First-principles data

Sn12RhGe2AsO32 in Fmmm was studied in HSE06, where its enthalpy of formation equals -1.57 eV/atom.
Pd2GaSn3 in R-3m was studied in r²SCAN, where its enthalpy of formation equals -0.34 eV/atom.
Within r2SCAN+U, Li15W4O20 in P-1 is found to have an enthalpy of formation of -2.30 eV/atom.
GdI2 in P-3m1 was studied in r2SCAN+rVV10, where its enthalpy of formation equals -1.43 eV/atom.
Within r2SCAN+rVV10, NaDyO2 in R-3m is found to have an enthalpy of formation of -3.12 eV/atom.
Hg3Ge23 in Pm-3n was studied in r2SCAN+rVV10, where its enthalpy of formation equals 0.04 eV/atom.
CoSr3N3 in P63/m was studied in r²SCAN, where its enthalpy of formation equals -0.70 eV/atom.
Ga3InSb4 in P-43m was studied in r2SCAN+rVV10, where its enthalpy of formation equals -0.19 eV/atom.
Within r²SCAN, NaCa14RuO32 in I4/mmm is found to have an enthalpy of formation of -1.84 eV/atom.
Within r²SCAN, Ni3Co10Si30 in R-3m is found to have an enthalpy of formation of -0.35 eV/atom.
AuPt7Cu6Ca2O24 in P-1 was studied in r²SCAN, where its enthalpy of formation equals -0.88 eV/atom.
Within PBEsol, ThMo2 in Fd-3m is found to have an enthalpy of formation of 0.14 eV/atom.
Within HSE06+D3, Mg3CdTe4 in Pmn21 is found to have an enthalpy of formation of -0.84 eV/atom.
Within r²SCAN, NiLa3 in Cmcm is found to have an enthalpy of formation of -0.14 eV/atom. Experiment gives NiLa3 (Pnma) a formation enthalpy of -52.1 kJ/mol.
Ta5La4PbRb3O21 in P21/m was studied in r²SCAN, where its enthalpy of formation equals -3.09 eV/atom.
paraelectric LiNbO3 in R-3c was studied in r²SCAN, where its enthalpy of formation equals -2.76 eV/atom. As measured, LiNbO3 (R3c) has a formation enthalpy of -1338 kJ/mol.